Simulation summary

Formula & Space group & Method & Formation energy per atom [eV atom⁻¹] \\
\hline
Sr5Bi2OSe & P4/mmm, No. 123 & SevenNet-0 (machine-learned potential) & -1.56 \\
ScWO4 & Cmmm & DFT (r2SCAN) & -2.85 \\